According to DFT-r2SCAN, B2 MgAu (Pm-3m, cubic) (+3% biaxial strain in the (111) plane) has a density of electronic states g(E) within roughly 0.2 eV on either side of the Fermi level of 0.274 states/eV per atom, an average Fermi velocity of 13.90 10⁵ m/s, an E_strain of 16.92 meV per atom and an avg. in-plane stress (+ = tension) of 4.901 GPa.
At the RPBE+SOC level, ScNbN2I2 (P-6m2, hexagonal) (remark: doubtful: the average over energy may be far from the value at the Fermi level itself, and can even change the other way) shows a density of electronic states g(E) within roughly 0.2 eV on either side of the Fermi level of 0.614 states/eV per atom.
At the optB88-vdW level, Pt4Ni2Ge3 (Amm2, orthorhombic) shows a density of electronic states g(E) within roughly 0.2 eV on either side of the Fermi level of 0.295 states/eV per atom.
At the DFT-PBEsol level, tetragonal TiRh (-1% biaxial strain in the (110) plane) shows a density of electronic states g(E) within roughly 0.2 eV on either side of the Fermi level of 1.256 states/eV per atom and an average Fermi velocity of 3.492 10⁵ m/s.
According to DFT-PBE, Nb2S5 (I4/mmm, tetragonal) (at 2 GPa) has a density of electronic states g(E) within roughly 0.2 eV on either side of the Fermi level of 0.424 states/eV per atom.
At the DFT-PBEsol level, Si3C2 (Cm, monoclinic) (+0.8% uniaxial strain along [010]) shows a density of electronic states g(E) within roughly 0.2 eV on either side of the Fermi level of 0.152 states/eV per atom.
At the DFT-r2SCAN level, PbCd3Se2Te2 (R3m) (remark: doubtful) shows a density of electronic states g(E) within roughly 0.2 eV on either side of the Fermi level of 0.082 states/eV per atom.
At the DFT-PBEsol level, Al3NPSb (P3m1, trigonal) (+1.5% uniaxial strain along [11-20]) shows a density of electronic states g(E) within roughly 0.2 eV on either side of the Fermi level of 0.262 states/eV per atom, an E_strain of 0.638 meV per atom and a uniaxial normal stress (compression negative) of 0.852 GPa.